First-principles data

Within r2SCAN+D3(BJ)-ATM, Zr2Ag3 [I4/mmm, no. 139] is found to have a density of states within about 0.2 eV of the Fermi level of 0.980 states/eV per atom.

Sn2PbSi [P-6m2, no. 187] was studied in GGA-PBEsol, where its density of states within about 0.2 eV of the Fermi level equals 0.229 states/eV per atom, its shear modulus (Hill average) equals 17.82 GPa, its Young's modulus (Hill average) equals 47.11 GPa, its elastic constant C11 equals 66.11 GPa, its elastic constant C12 equals 34.32 GPa and its elastic constant C13 equals 27.92 GPa.

Rh3Al [I4/mmm] (on the lattice of Ag3Al) was studied in MS-PBEl, where its density of states within about 0.2 eV of the Fermi level equals 1.069 states/eV per atom and its mean Fermi velocity equals 1.969 10⁵ m/s.

GeSe2 [R-3m, no. 166] (using the PtSe2 cell parameters) was studied in LDA, where its density of states within about 0.2 eV of the Fermi level equals 0.520 states/eV per atom and its mean Fermi velocity equals 4.683 10⁵ m/s.

Within HSE, LuHfN [P-6m2] is found to have a density of states within about 0.2 eV of the Fermi level of 0.261 states/eV per atom, a shear modulus (Hill average) of 89.03 GPa, a Young's modulus (Hill average) of 217.3 GPa, an elastic constant C11 of 297.7 GPa, an elastic constant C12 of 79.60 GPa and an elastic constant C13 of 42.75 GPa.

Hf2NbGa [P4/mmm, no. 123] was studied in MS-B86bl, where its density of states within about 0.2 eV of the Fermi level equals 0.978 states/eV per atom and its mean Fermi velocity equals 3.682 10⁵ m/s.

Within optB88-vdW, LaPdCuZn [R3m, no. 160] ((11-20) in-plane biaxial strain of -2.4%) is found to have a density of states within about 0.2 eV of the Fermi level of 0.552 states/eV per atom, a mean Fermi velocity of 5.212 10⁵ m/s and a mean in-plane stress, positive in tension of -3.053 GPa.

Within GGA-PBEsol, YIr2GeP [I4mm, no. 107] is found to have a density of states within about 0.2 eV of the Fermi level of 0.346 states/eV per atom, a shear modulus (Hill average) of 91.32 GPa, a Young's modulus (Hill average) of 235.3 GPa, an elastic constant C11 of 319.1 GPa, an elastic constant C12 of 130.1 GPa and an elastic constant C13 of 118.8 GPa.

Within MS-B86bl, Y2PtNi [P4/mmm] is found to have a density of states within about 0.2 eV of the Fermi level of 0.629 states/eV per atom.

Within optB86b-vdW, CaHfPt2Sn [I-4m2] is found to have a density of states within about 0.2 eV of the Fermi level of 0.625 states/eV per atom.

Within LDA, Sc2S [P63mc, no. 186] is found to have a density of states within about 0.2 eV of the Fermi level of 0.866 states/eV per atom.

Al2AuZn3 [R-3m, no. 166] was studied in HSE, where its density of states within about 0.2 eV of the Fermi level equals 0.283 states/eV per atom.